Calculated properties

| Formula | Space group | System | Method | Calculated width of the largest electronic gap close to EF [eV] | Calculated occupied-unoccupied gap [eV] |
|---|---|---|---|---|---|
| YSc₅Ga₂N₈ | #8 | Zn substitutional on Ga (6-fold site), 1 in 6 | r²SCAN | 1.079 | 0.000 |